First-principles data

Formula, Space group, System, Method, Remark, E_f [eV atom⁻¹], lab value
copper indium telluride (CuInTe2), "Pmn2_1, No. 31", -, DFT (PBEsol), -, -0.18, CuInTe2 (I-42d): formation enthalpy -107.1 kJ/mol
Al2BiIn8N8Sb, "Pm, No. 6", -, PET-MAD-S 1.6 (machine-learned potential), -, -0.06, -
C8Si5Ta3, "P3m1, No. 156", -, mBEEF, -, -0.01, -
AgF4Sb, "Pmn2_1, No. 31", -, r2SCAN meta-GGA, doubtful: it includes the strain energy of another functional's geometry, -2.01, -
BaFe2Ga5, "Immm, No. 71", -, r2SCAN meta-GGA, -, -0.17, -
CGe3Pb2, "P3m1, No. 156", -, r2SCAN meta-GGA, -, 0.56, -
Co9Se8, Fm-3m, -, SevenNet-l3i5 (machine-learned potential), -, -0.31, "formation enthalpy -617.6 kJ/mol (298.15 K, direct synthesis calorimetry)"
AgAuK2Se2, "C2/m, No. 12", -, DFT (PBEsol), -, -0.65, -
MoPt2SnTe8, "P2/m, No. 10", -, HSE06 hybrid DFT, doubtful: it includes the strain energy of another functional's geometry, -0.23, -
Ag2Ca3Ga, "P4/mmm, No. 123", -, HSE06 hybrid DFT, -, -0.31, -
Co3Ga2GeSn, "C2/c, No. 15", spins ferromagnetic, r2SCAN meta-GGA, -, -0.04, -
Li3ReH6, Fm-3m, -, DFT (PBEsol), -, -0.08, -
CuGaBr4, I-4, -, HSE06 hybrid DFT, -, -0.89, -
GeSi3, "P-4m2, No. 115", -, DFT-LDA, doubtful: it includes the strain energy of another functional's geometry, 0.01, -
Li2GeBr4, I4/mmm, -, r2SCAN meta-GGA, -, -1.13, -
Al2BaBi2O7, "R32, No. 155", -, optB88-vdW, doubtful: it includes the strain energy of another functional's geometry, -2.37, -
Ni2Pd2Sn3, "Amm2, No. 38", -, r2SCAN meta-GGA, -, -0.15, -
AlRu3U2, "P6_3/mmc, No. 194", -, optB86b-vdW, doubtful: it includes the strain energy of another functional's geometry, -0.35, -
C22H24Te4, "P-1, No. 2", -, SevenNet-l3i5+D3(BJ) (machine-learned potential), -, 0.02, -
Rh2Si2U, "Fmmm, No. 69", -, HSE06 hybrid DFT, -, -1.23, -
AlBa4Mg3, "P4/mmm, No. 123", -, r2SCAN meta-GGA, -, -0.06, -
CSi2, "P3m1, No. 156", -, PET-MAD-S 1.6 (machine-learned potential), -, 0.21, -
CoRhTa4, "F-43m, No. 216", -, SevenNet-l3i5 (machine-learned potential), not the ground state, 0.71, -
C50H56F4N4S2, "P-1, No. 2", -, rVV10, -, -0.17, -